crystal & system & theory & remark & solute binding energy at the most stable site relative to a substitutional site in bulk NiAl, negative if bound [eV] \\
\hline
Mn incorporated on an interfacial Ni lattice site in a commensurate NiAl(110)/Ru(0001) heterostructure & one solute atom per 0.93 nm², matched at 8:15 surface cells, rotated by 30°, Ru strained by -0.2% and -2.2% & r²SCAN & not checked against measurements; an idealized interface, with no sites tried inside the Ru & -0.85 \\
substitutional Mo on Ni sites at the NiAl(110)/O-terminated α-quartz SiO2(0001) coincidence interface & one solute atom per 1.74 nm², matched at 15:8 surface cells, rotated by 30°, SiO2 strained by 2.9% and 0.8% & RPBE & not checked against measurements; an idealized interface, with no sites tried inside the SiO2; the partner has distorted & -0.90 \\